Calculated properties

Crystal; Space group; Functional; Remark; Lowest direct band-to-band transition energy minus band gap in DD-r2SCANH [eV]
Sr₆HoSc(BO₃)₆; R-3, rhombohedral; DD-r2SCANH; 4f levels left out; 0.06
CdAsO₂Cl; P2₁/m, monoclinic; DD-r2SCANH with spin-orbit coupling; -; 0.22